In₂GaAlP₄ (space group P3m1), neutral Al antisite on the In site (site 1 of 2), 32 atoms per supercell, pure elements as reference
functional: PET-OMAD-S (machine-learned potential)
formation energy: -0.80 eV

ordered In₀.₇₅Al₀.₂₅P (space group R3̄m), neutral native Al interstitial, 32 atoms per supercell, pure elements as reference
functional: PBEsol
formation energy: 0.03 eV

AlB₂P₂As (space group Cmc2₁), neutral B antisite on the As site, 72 atoms per supercell, pure elements as reference
functional: PET-OMat-S (machine-learned potential)
formation energy: 1.63 eV

Y₂I₃ (space group C2/m), neutral Y-site vacancy (9-fold site), supercell of 30 atoms, under iodine-rich conditions
functional: rVV10
formation energy: -1.81 eV

Y₃Ir₂NiAl₃ (space group P31m), neutral native Al interstitial, 27 atoms per supercell, pure elements as reference
functional: PET-OMAD-S (machine-learned potential)
formation energy: 2.26 eV

VAu (space group P4/nmm), neutral Au-site vacancy, supercell of 32 atoms, under vanadium-rich conditions
functional: PBEsol
formation energy: 1.52 eV

BaZrP₂ (space group R3̄m), neutral interstitial Li atom, 28 atoms per supercell, pure elements as reference
functional: TM
remark: doubtful: it includes the strain energy of another functional's geometry
formation energy: -0.39 eV

In₇GaP₄As₄ (space group Pmm2), neutral P antisite on the As site (next to 4 In), 32 atoms per supercell, pure elements as reference
functional: PBEsol
formation energy: -0.06 eV

Al₄Ti₂C₅ (space group R3̄m), neutral C-site vacancy (next to 3 Al and 3 Ti), 33 atoms per supercell, pure elements as reference
functional: OFR2
remark: doubtful: it includes the strain energy of another functional's geometry
formation energy: 0.78 eV

In3Ga3Al2As8 (space group R3m), neutral In-on-Ga antisite (site 1 of 3), 64-atom cell, from the pure elements
functional: LDA
remark: doubtful: it includes the strain energy of another functional's geometry
formation energy: 0.12 eV

Y₃NiGa₃Sn₂ (space group P31m), neutral Y antisite on the Ga site, 27 atoms per supercell, pure elements as reference
functional: optPBE-vdW
remark: doubtful: it includes the strain energy of another functional's geometry
formation energy: 0.57 eV

Mg₂AuIn (space group P4/mmm), neutral interstitial B atom, 32 atoms per supercell, pure elements as reference
functional: HSE06
remark: doubtful: it includes the strain energy of another functional's geometry
formation energy: 2.40 eV

CaAu₂Si₂ (space group I4/mmm), neutral Ca-site vacancy, 25 atoms per supercell, pure elements as reference
functional: r2SCAN
formation energy: 3.66 eV

Zr₃B₄ (space group Immm), neutral interstitial H atom, supercell of 35 atoms, under boron-rich conditions
functional: PET-OMAD-S (machine-learned potential)
formation energy: -0.62 eV

Hf₂Zr₃C₂N₃ (space group Cm), neutral N-site vacancy (site 2 of 3), 30 atoms per supercell, pure elements as reference
functional: r²SCAN+SOC
remark: doubtful: it includes the strain energy of another functional's geometry
formation energy: 3.66 eV

BaMg₆Ga₄ (space group P6̄m2), neutral Mg antisite on the Ga site (9-fold site), 33 atoms per supercell, pure elements as reference
functional: r²SCAN+SOC
remark: doubtful: it includes the strain energy of another functional's geometry
formation energy: 1.60 eV